{"compound": "yttrium oxyorthogermanate (Y2GeO5)", "space_group": "C2/c, No. 15", "system": "(2 0 -1) surface", "method": "r2SCAN", "E_surf [J/m2]": 1.07}
{"compound": "L12 LiAl3", "system": "(1 1 0) surface", "method": "r2SCAN", "E_surf [J/m2]": 0.94}
{"compound": "V7Mn6Fe2", "space_group": "P2/m, No. 10", "system": "(2 0 -1) surface", "method": "r2SCAN", "E_surf [J/m2]": 2.31}
{"compound": "Nb12SnSi5C6", "space_group": "P-62m, No. 189", "system": "(11-20) surface", "method": "r2SCAN", "E_surf [J/m2]": 1.96}
{"compound": "TiTa5C2N", "space_group": "Cm, No. 8", "system": "(0 0 1) surface", "method": "r2SCAN", "E_surf [J/m2]": 3.11}
{"compound": "Be2SiC2", "space_group": "P42/nmc", "system": "(001) surface", "method": "r2SCAN", "E_surf [J/m2]": 1.67}
{"compound": "KNbTe2", "space_group": "P-6m2, No. 187", "system": "(0001) surface", "method": "r2SCAN+rVV10", "E_surf [J/m2]": 0.58}
{"compound": "HfGe7Si4Se24", "space_group": "P1", "system": "(21-1) surface", "method": "r2SCAN+rVV10", "E_surf [J/m2]": 0.60}
{"compound": "Ta3NbS6", "space_group": "P6322", "system": "(10-10) surface", "method": "r2SCAN+rVV10", "E_surf [J/m2]": 1.73}
{"compound": "Sn2Nb2O7", "space_group": "Iba2, No. 45", "system": "(1 0 0) surface", "method": "r2SCAN", "E_surf [J/m2]": 0.09}
{"compound": "CuHg2InS4", "space_group": "Pmn21", "system": "(210) surface", "method": "r2SCAN", "E_surf [J/m2]": 0.33}
{"compound": "Li3TaSe4", "space_group": "P-43m, No. 215", "system": "(3 1 0) surface", "method": "r2SCAN+rVV10", "remark": "perhaps lowered by a distortion", "E_surf [J/m2]": 0.33}